Computed values

- m-hafnium oxide, W substitutional on Hf paired with a Hf vacancy defect (WHf–VHf), charge -3, spin 1/2, about C1 symmetry, nucleus: Hf with 7 O at 2.04 to 2.23 Å, 3.44 Å from the atom with the most spin: PBEsol on HSE06 geometries Voronoi spin population of the atom 0.009 electrons